DFT results

| crystal | case | theory | remark | result |
|---|---|---|---|---|
| amorphous Si3N4 with 4.3 NH2 and 4.3 NH per 100 Å² of surface | reaction [C5H7O2]* + RuCpEt(CO)2 → [C5H7O2]Ru(C5H5)Et(CO)* + CO (RuCpEt(CO)2 = dicarbonyl(cyclopentadienyl)(ethyl)ruthenium) at a full inhibitor layer of acetylacetone (enol) (bound by Hacac + NH2* → C5H7O2* + NH3; 3.4 per nm²), less one molecule per cell,, 1.16 nm² surface unit cell | optB88-vdW//r2SCAN+rVV10 | not checked against measurements; its edge-sharing tetrahedra may be unusually reactive; one patch of a glass that a learned potential made; the separated products may be too high; the slab has a lower form | reaction energy from the separated reactants to the separated products 0.96 eV |
| surface reaction BH3* + F* ⟶ BH2* + HF* on the Ir(211) slab | - | RPBE//rev-vdW-DF2 | not checked against measurements | reaction energy with each species adsorbed separately -0.07 eV |